DFT results

[RPBE] O diffusion along the (11-23)[1-100] symmetric tilt grain boundary in hcp Ru (remark: the same calculation in r2SCAN missed its lab check): Em(O_i) along [1-100] = 0.59 eV, Em(O_i) along [11-2-2] = 0.81 eV
[DFT (PBEsol)] intergranular diffusion of O along the Σ9 (114)[1-10] symmetric tilt boundary in bcc Nb (remark: the same calculation in r2SCAN missed its lab check): Em(O_i) along [1-10] = 1.03 eV, Em(O_i) along [22-1] = 1.13 eV
[DFT (PBEsol)] O diffusion along the coincidence interface of Ir(111) with N-terminated wurtzite AlN(000-1), surface cell ratio 4:3, misorientation 30°, ε1 = 1% and ε2 = 1% in AlN (remark: the same calculation in r2SCAN missed its lab check; an idealized interface; metastable, as the host can rebuild around the defect): Em(O_i) along [-101] = 0.81 eV, Em(O_i) along [1-21] = 0.81 eV